Computed values

Q: What does GGA-PBEsol give for a neutral $\mathrm{Vac_{Al}}$ center in Al$_{3}$IrHf$_{2}$ (space group P6$_{3}$/mmc, no. 194) (supercell size: 36 atoms)?
A: The density of states within about 0.4 eV of the Fermi energy is 0.818 states/eV per atom.

Q: What does HSE give for a $\mathrm{Pb_{W}}$ center in Rh$_{3}$W (space group P6$_{3}$/mmc, no. 194) (on 1 of 6 sublattice sites)?
A: The density of states within about 0.4 eV of the Fermi energy is 0.530 states/eV per atom.

Task: estimate the GGA-PBEsol result for a vanadium dopant on a titanium site in L10 titanium aluminide (on 1 of 16 sublattice sites).
Answer: density of states within about 0.4 eV of the Fermi energy 0.873 states/eV per atom

Task: estimate the MS0 result for Hg substituting for Zn (next to 7 Cu, 1 Pt and 6 Zn) in PtCu2Zn3 (space group P-3m1) (1 in 18).
Answer: density of states within about 0.4 eV of the Fermi energy 0.287 states/eV per atom

Q: What does GGA-PBEsol give for a $\mathrm{C_{N}}$ center (next to 3 Mo and 3 W) in CrMo$_{2}$WN$_{4}$ (space group P-6m2, no. 187) (on 1 of 16 sublattice sites)?
A: The density of states within about 0.4 eV of the Fermi energy is 0.515 states/eV per atom.

Q: What does HSE give for a neutral $\mathrm{Vac_{Ru}}$ center (next to 4 Al, 3 Ta and 1 Ti) in Al$_{3}$Ru$_{6}$TaTi$_{2}$ (space group P-3m1, no. 164) (supercell size: 36 atoms)?
A: The density of states within about 0.4 eV of the Fermi energy is 0.427 states/eV per atom.

Task: estimate the HISS result for Ti substituting for Sc (8-fold site) in Sc4IrCoNi2 (space group R-3m) (1 in 16).
Answer: density of states within about 0.4 eV of the Fermi energy 0.464 states/eV per atom

Task: estimate the LDA result for FeMnV$_{6}$Zr (space group Cm, no. 8).
Answer: density of states within about 0.4 eV of the Fermi energy 1.052 states/eV per atom

Q: What does r²SCAN give for Ta$_{4}$HfC$_{3}$N (space group Cm, no. 8)?
A: The density of states within about 0.4 eV of the Fermi energy is 0.388 states/eV per atom and the formation energy referenced to the I4/m phases of HfTa$_{4}$N$_{4}$ and HfTa$_{4}$C$_{4}$ is 5.992 meV/atom.

Q: What does r2SCAN+rVV10 give for a neutral $\mathrm{Ga_{Rh}}$ center in GaZnCoRh (space group F-43m, no. 216) (supercell size: 32 atoms)?
A: The density of states within about 0.4 eV of the Fermi energy is 0.375 states/eV per atom.

Q: What does r²SCAN give for a $\mathrm{Ga_{Si}}$ center (next to 3 Mo and 3 Ti) in MoTi$_{5}$C$_{4}$Si$_{2}$ (space group P3m1, no. 156) (on 1 of 8 sublattice sites)?
A: The density of states within about 0.4 eV of the Fermi energy is 0.302 states/eV per atom.

Task: estimate the r²SCAN result for a neutral $\mathrm{Vac_{P}}$ center (5-fold site) in Pd$_{7}$ScSr$_{2}$P$_{3}$ (space group I-4m2, no. 119) (supercell size: 26 atoms).
Answer: density of states within about 0.4 eV of the Fermi energy 0.406 states/eV per atom

Task: estimate the OFR2 result for La substituting for Zr in AlB2-type ZrB2 (space group P6/mmm) (1 in 8).
Answer: density of states within about 0.4 eV of the Fermi energy 0.125 states/eV per atom

Q: What does r2SCAN+SOC give for a neutral $\mathrm{Vac_{In}}$ center (site 2 of 3) in In$_{5}$Sc$_{3}$ (space group Cmmm, no. 65) (supercell size: 32 atoms)?
A: The density of states within about 0.4 eV of the Fermi energy is 0.614 states/eV per atom.

Q: What does HSE give for a $\mathrm{In_{Sb}}$ center in Pt$_{5}$CaSb (space group P-1, no. 2) (on 1 of 6 sublattice sites) (remark: doubtful: the cells may differ in a second way, such as a distortion that only some of them made, so their differences needn't come from the stated change)?
A: The density of states within about 0.4 eV of the Fermi energy is 0.484 states/eV per atom.

Task: estimate the HSE result for a $\mathrm{Co_{Pt}}$ center in PtLaMgGe$_{2}$ (space group I-4m2, no. 119) (on 1 of 5 sublattice sites).
Answer: density of states within about 0.4 eV of the Fermi energy 0.234 states/eV per atom

Task: estimate the HISS result for Zr substituting for Ta (next to 4 Ge and 1 Si) in Ta2V2GeSi (space group P4mm) (1 in 8).
Answer: density of states within about 0.4 eV of the Fermi energy 0.306 states/eV per atom

Task: estimate the r2SCAN+SOC result for a $\mathrm{Y_{Sc}}$ center (6-fold site) in Sc$_{7}$Cl$_{12}$ (space group R-3, no. 148) (on 1 of 14 sublattice sites).
Answer: density of states within about 0.4 eV of the Fermi energy 0.702 states/eV per atom

Q: What does vdW-DF2 give for Sn$_{6}$AuNi$_{3}$ (space group C2/m, no. 12)?
A: The density of states within about 0.4 eV of the Fermi energy is 0.395 states/eV per atom.

Q: What does mBEEF give for NbTaTi$_{2}$C$_{3}$ (space group R3m, no. 160)?
A: The density of states within about 0.4 eV of the Fermi energy is 0.542 states/eV per atom.

Task: estimate the GGA-PBEsol result for Mn substituting for W in V6WGe (space group Pm-3) (1 in 4).
Answer: density of states within about 0.4 eV of the Fermi energy 0.918 states/eV per atom

Q: What does mBEEF give for Zn substituting for Al in TiRuRhAl (space group F-43m) (1 in 8)?
A: The density of states within about 0.4 eV of the Fermi energy is 0.239 states/eV per atom.

Task: estimate the HSE result for ZrSc$_{3}$Ge$_{2}$C$_{2}$ (space group P3m1, no. 156).
Answer: density of states within about 0.4 eV of the Fermi energy 0.208 states/eV per atom

Task: estimate the r2SCAN+D3(BJ)-ATM result for Mg3Y3CuGe2 (space group P-62m).
Answer: density of states within about 0.4 eV of the Fermi energy 0.317 states/eV per atom